Computed values

In2O3 with an amorphous structure, O atom (bonded to 3 In; 3.58 Å from the defect) at interstitial H (charge -1; as H on metal; nearest metals In at 1.7 Å, In at 2.0 Å, In at 3.0 Å, In at 3.1 Å and In at 3.1 Å) by HSE06 on r2SCAN geometries (remark: such values missed their lab check; a learned potential made the glass; usually not the lowest form at this charge; includes a lasting rearrangement of the glass) => ¹⁷O NMR quadrupolar coupling parameter C_Q 5.54 MHz
amorphous indium gallium oxide with an atomic In:Ga ratio of 1:5, O atom (bonded to 1 In and 2 Ga; 3.21 Å from the defect) at an O vacancy holding one H (charge -1; as H on metal; the missing O was bonded to 1 In and 2 Ga; nearest metals Ga at 1.9 Å, In at 2.0 Å, Ga at 2.4 Å, Ga at 3.4 Å and Ga at 3.6 Å) by HSE06 on r2SCAN geometries (remark: such values missed their lab check; a learned potential made the glass; metals trap two of the electrons, and in HSE06 such forms are almost never as stable as charge +1) => ¹⁷O NMR quadrupolar coupling parameter C_Q 5.77 MHz
amorphous In-Ga-Zn oxide (In:Ga:Zn = 1:3:2), O atom (bonded to 1 Ga and 2 Zn; 3.01 Å from the defect) at an O vacancy holding one H (charge -1; as H on metal; the missing O was bonded to 2 In and 1 Ga; nearest metals Ga at 1.8 Å, In at 1.8 Å, In at 2.0 Å, Ga at 3.2 Å and Ga at 3.2 Å) by HSE06 on r2SCAN geometries (remark: such values missed their lab check; a learned potential made the glass; it may ionize in a larger cell; metals trap two of the electrons, and in HSE06 such forms are almost never as stable as charge +1) => ¹⁷O NMR quadrupolar coupling parameter C_Q 4.70 MHz
amorphous indium zinc oxide with an atomic In:Zn ratio of 1:3, O atom (bonded to 4 Zn; 3.61 Å from the defect) at interstitial H (charge -1; as H on metal; nearest metals Zn at 1.7 Å, Zn at 1.7 Å, Zn at 2.5 Å, Zn at 2.7 Å and Zn at 2.8 Å) by LAK on r2SCAN geometries (remark: such values missed their lab check; a learned potential made the glass; usually not the lowest form at this charge) => ¹⁷O NMR quadrupolar coupling parameter C_Q 2.74 MHz
amorphous In-Ga-Zn-O (In:Ga:Zn = 5:1:3), O atom (bonded to 4 In; 3.02 Å from the defect) at interstitial H (charge +1; as a hydroxyl; nearest metals Zn at 2.3 Å, In at 2.6 Å, In at 2.7 Å, In at 2.7 Å and Zn at 3.0 Å) by LAK on r2SCAN geometries (remark: such values missed their lab check; a learned potential made the glass) => ¹⁷O NMR quadrupolar coupling parameter C_Q 1.92 MHz
amorphous In-Ga-Zn-O (In:Ga:Zn = 2:1:1), O atom (bonded to 3 In and 1 Zn; 3.23 Å from the defect) at an O vacancy (charge +2; the missing O was bonded to 1 In, 2 Ga and 1 Zn; nearest metals Ga at 2.1 Å, Ga at 2.2 Å, In at 2.7 Å, Ga at 3.0 Å and Zn at 3.1 Å) by r²SCAN (remark: such values missed their lab check; a learned potential made the glass; includes a lasting rearrangement of the glass) => ¹⁷O NMR quadrupolar coupling parameter C_Q 4.72 MHz, electric-field-gradient (EFG) asymmetry η 0.21
amorphous In-Ga-Zn-O (In:Ga:Zn = 1:1:2), O atom (bonded to 2 Ga and 1 Zn at 1.85 to 1.94 Å), quenched structure 3, no defects by r2SCAN with semicore states (remark: such values missed their lab check; a learned potential made the glass) => ¹⁷O NMR quadrupolar coupling parameter C_Q 4.51 MHz
low-density amorphous InGaZnO4 (4.75 g/cm³), O atom (bonded to 1 In, 1 Ga and 2 Zn at 1.84 to 2.30 Å), quenched structure 3, no defects by HSE06 on r2SCAN geometries (remark: such values missed their lab check; a learned potential made the glass; the sign means little, as η is near 1) => ¹⁷O NMR quadrupolar coupling parameter C_Q -1.62 MHz
amorphous In-Ga oxide (In:Ga = 1:1), O atom (bonded to 2 In and 1 Ga at 1.83 to 2.14 Å), defect-free, quenched sample 1 by r2SCAN with semicore states (remark: such values missed their lab check; a learned potential made the glass) => ¹⁷O NMR quadrupolar coupling parameter C_Q 5.00 MHz
amorphous In-Ga-Zn oxide (In:Ga:Zn = 3:1:2), O atom (bonded to 3 In; 2.55 Å from the defect) at an O vacancy (charge +2; the missing O was bonded to 3 In; nearest metals In at 2.1 Å, In at 2.2 Å, In at 2.6 Å, In at 2.7 Å and Zn at 3.6 Å) by LAK on r2SCAN geometries (remark: such values missed their lab check; a learned potential made the glass) => ¹⁷O NMR quadrupolar coupling parameter C_Q 5.49 MHz
amorphous In-Zn oxide (In:Zn = 1:5), O atom (bonded to 1 In and 3 Zn; 3.19 Å from the defect) at an O vacancy (charge +2; the missing O was bonded to 3 In; nearest metals In at 2.1 Å, In at 2.3 Å, In at 2.9 Å, Zn at 2.9 Å and Zn at 3.1 Å) by LAK on r2SCAN geometries (remark: such values missed their lab check; a learned potential made the glass; includes a lasting rearrangement of the glass) => ¹⁷O NMR quadrupolar coupling parameter C_Q 0.87 MHz
amorphous indium gallium oxide with an atomic In:Ga ratio of 1:2, O atom (bonded to 1 In and 3 Ga; to 3 Ga without the defect; 2.43 Å from the defect) at an O vacancy holding one H (charge -1; as H on metal; the missing O was bonded to 4 Ga; nearest metals Ga at 1.7 Å, Ga at 2.0 Å, Ga at 2.2 Å, Ga at 2.2 Å and Ga at 3.3 Å) by HSE06 on r2SCAN geometries (remark: such values missed their lab check; a learned potential made the glass; it may ionize in a larger cell; metals trap two of the electrons, and in HSE06 such forms are almost never as stable as charge +1) => ¹⁷O NMR quadrupolar coupling parameter C_Q 4.50 MHz
amorphous In-Ga-Zn-O (In:Ga:Zn = 1:2:1), O atom (bonded to 2 In and 1 Ga; 2.92 Å from the defect) at an O vacancy holding one H (charge +1; as H on metal; the missing O was bonded to 3 In and 1 Ga; nearest metals In at 1.9 Å, In at 2.5 Å, In at 2.6 Å, Ga at 2.7 Å and Zn at 3.0 Å) by LAK on r2SCAN geometries (remark: such values missed their lab check; a learned potential made the glass; includes a lasting rearrangement of the glass) => ¹⁷O NMR quadrupolar coupling parameter C_Q 3.95 MHz
amorphous In-Ga-Zn-O (In:Ga:Zn = 4:2:3), O atom (bonded to 2 In and 1 Ga; to 1 In and 2 Ga without the defect; 1.60 Å from the defect) at an O vacancy (charge +2; the missing O was bonded to 3 In and 1 Ga; nearest metals In at 2.0 Å, In at 2.4 Å, In at 2.7 Å, Ga at 2.9 Å and In at 3.2 Å) by r²SCAN (remark: such values missed their lab check; a learned potential made the glass) => ¹⁷O NMR quadrupolar coupling parameter C_Q 5.00 MHz, electric-field-gradient (EFG) asymmetry η 0.19
Ga2O3 with an amorphous structure, O atom (bonded to 4 Ga at 1.95 to 2.22 Å), quenched structure 3, no defects by r2SCAN with semicore states (remark: such values missed their lab check; a learned potential made the glass) => ¹⁷O NMR quadrupolar coupling parameter C_Q 4.52 MHz
amorphous In-Ga-Zn oxide (In:Ga:Zn = 4:1:1), O atom (bonded to 2 In and 1 Zn; 2.40 Å from the defect) at interstitial H (charge -1; as H on metal; nearest metals In at 1.9 Å, In at 2.2 Å, In at 2.5 Å, In at 2.6 Å and Zn at 3.2 Å) by r²SCAN (remark: such values missed their lab check; a learned potential made the glass; usually not the lowest form at this charge; includes a lasting rearrangement of the glass) => ¹⁷O NMR quadrupolar coupling parameter C_Q 3.84 MHz, electric-field-gradient (EFG) asymmetry η 0.21
amorphous In-Ga-Zn-O (In:Ga:Zn = 1:4:1), O atom (bonded to 2 In and 2 Ga; 3.13 Å from the defect) at interstitial H (charge -1; as a hydroxyl; nearest metals Ga at 2.4 Å, Ga at 2.5 Å, Ga at 2.9 Å, In at 3.1 Å and Ga at 3.3 Å) by HSE06 on r2SCAN geometries (remark: such values missed their lab check; a learned potential made the glass; metals trap two of the electrons, and in HSE06 such forms are almost never as stable as charge +1) => ¹⁷O NMR quadrupolar coupling parameter C_Q 2.80 MHz
amorphous indium zinc oxide with an atomic In:Zn ratio of 2:1, O atom (bonded to 3 In at 2.13 to 2.16 Å), quenched structure 2, no defects by HSE06 on r2SCAN geometries (remark: such values missed their lab check; a learned potential made the glass) => ¹⁷O NMR quadrupolar coupling parameter C_Q 5.31 MHz
amorphous indium gallium oxide with an atomic In:Ga ratio of 2:1, O atom (bonded to 3 In; 3.55 Å from the defect) at an O vacancy holding one H (charge -1; as H on metal; the missing O was bonded to 3 In and 1 Ga; nearest metals In at 1.7 Å, Ga at 2.2 Å, In at 2.2 Å, Ga at 2.5 Å and Ga at 3.5 Å) by LAK on r2SCAN geometries (remark: such values missed their lab check; a learned potential made the glass; metals trap two of the electrons, and in HSE06 such forms are almost never as stable as charge +1; the sign means little, as η is near 1) => ¹⁷O NMR quadrupolar coupling parameter C_Q 2.99 MHz
amorphous indium zinc oxide with an atomic In:Zn ratio of 5:1, O atom (bonded to 1 In and 3 Zn; 3.56 Å from the defect) at an O vacancy (charge +2; the missing O was bonded to 1 In and 2 Zn; nearest metals In at 2.4 Å, Zn at 2.4 Å, Zn at 2.7 Å, In at 3.6 Å and In at 3.7 Å) by HSE06 on r2SCAN geometries (remark: such values missed their lab check; a learned potential made the glass) => ¹⁷O NMR quadrupolar coupling parameter C_Q -2.75 MHz
amorphous In-Ga-Zn-O (In:Ga:Zn = 3:1:1), O atom (bonded to 3 In at 2.05 to 2.14 Å), quenched structure 3, no defects by r2SCAN with semicore states (remark: such values missed their lab check; a learned potential made the glass) => ¹⁷O NMR quadrupolar coupling parameter C_Q 4.77 MHz
amorphous In-Ga-Zn oxide (In:Ga:Zn = 2:1:2), O atom (bonded to 2 In and 1 Ga; to 2 In and 2 Ga without the defect; 2.58 Å from the defect) at an O vacancy holding one H (charge -1; as H on metal; the missing O was bonded to 1 In, 1 Ga and 2 Zn; nearest metals Ga at 1.5 Å, In at 1.9 Å, Zn at 2.2 Å, In at 3.0 Å and In at 3.6 Å) by HSE06 on r2SCAN geometries (remark: such values missed their lab check; a learned potential made the glass; metals trap two of the electrons, and in HSE06 such forms are almost never as stable as charge +1) => ¹⁷O NMR quadrupolar coupling parameter C_Q 4.63 MHz
amorphous In-Ga-Zn oxide (In:Ga:Zn = 3:2:1), O atom (bonded to 3 Ga; 1.96 Å from the defect) at interstitial H (charge +1; as a hydroxyl; nearest metals Ga at 2.4 Å, Ga at 2.7 Å, In at 2.8 Å, Ga at 3.1 Å and Ga at 3.4 Å) by HSE06 on r2SCAN geometries (remark: such values missed their lab check; a learned potential made the glass) => ¹⁷O NMR quadrupolar coupling parameter C_Q 3.34 MHz
amorphous In-Ga-Zn-O (In:Ga:Zn = 5:1:6), O atom (bonded to 1 In and 3 Zn at 1.93 to 2.08 Å), quenched structure 4, no defects by r2SCAN with semicore states (remark: such values missed their lab check; a learned potential made the glass) => ¹⁷O NMR quadrupolar coupling parameter C_Q -2.66 MHz
amorphous Ga-Zn oxide (Ga:Zn = 1:1), O atom (bonded to 2 Ga and 1 Zn; 3.89 Å from the defect) at interstitial H (charge -1; as H on metal; nearest metals Ga at 1.6 Å, Zn at 2.4 Å, Ga at 3.0 Å, Ga at 3.2 Å and Zn at 3.3 Å) by LAK on r2SCAN geometries (remark: such values missed their lab check; a learned potential made the glass; usually not the lowest form at this charge) => ¹⁷O NMR quadrupolar coupling parameter C_Q 3.90 MHz
amorphous In-Ga-Zn-O (In:Ga:Zn = 2:3:1), O atom (bonded to 3 Ga; 2.53 Å from the defect) at an O vacancy holding one H (charge -1; as H on metal; the missing O was bonded to 1 In and 2 Ga; nearest metals Ga at 1.6 Å, Ga at 2.2 Å, In at 2.5 Å, Ga at 2.7 Å and Ga at 3.5 Å) by LAK on r2SCAN geometries (remark: such values missed their lab check; a learned potential made the glass; it may ionize in a larger cell; metals trap two of the electrons, and in HSE06 such forms are almost never as stable as charge +1) => ¹⁷O NMR quadrupolar coupling parameter C_Q 4.19 MHz
amorphous In-Ga-Zn-O (In:Ga:Zn = 10:1:1), O atom (bonded to 3 In and 1 Zn at 2.04 to 2.26 Å), quenched structure 4, no defects by HSE06 on r2SCAN geometries (remark: such values missed their lab check; a learned potential made the glass) => ¹⁷O NMR quadrupolar coupling parameter C_Q 1.86 MHz
amorphous In-Ga-Zn-O (In:Ga:Zn = 1:3:6), O atom (bonded to 2 Ga and 1 Zn at 1.82 to 1.95 Å), quenched structure 4, no defects by r²SCAN (remark: such values missed their lab check; a learned potential made the glass) => ¹⁷O NMR quadrupolar coupling parameter C_Q 5.65 MHz, electric-field-gradient (EFG) asymmetry η 0.08